Computed values

r²SCAN gives Al at the (11-21)[1-100] symmetric tilt boundary in hexagonal close-packed Ru (substitutional (Ru replaced), solute loading 2.39 atoms per nm²) a shortest Al-Ru distance of 2.51 Å, a Bader charge of the Al solute of 2.05 e and an expansion normal to the boundary, relative to the clean one of -0.01 Å.

r²SCAN predicts that Al substituting for Ru at the Σ5 (210)[001] symmetric tilt grain boundary in CsCl-type RuAl (2.51 solute atoms per nm²) has a shortest Al-Ru distance of 2.45 Å, a shortest Al-Al distance of 2.58 Å and an expansion normal to the boundary, relative to the clean one of -0.02 Å.